KMgCuSe2 [P2/c]
functional: DFT-PBEsol
average bond length from Cu to its 2 closest atoms: 2.248 Å

Y8Co3CuS4 [Cm]
functional: DFT-r2SCAN
average bond length from Cu to its 2 closest atoms: 2.499 Å
average bond length from Co to its 2 closest atoms: 2.345 Å

CuAuO2 [P21/m]
functional: rev-vdW-DF2
average bond length from Cu to its 2 closest atoms: 1.885 Å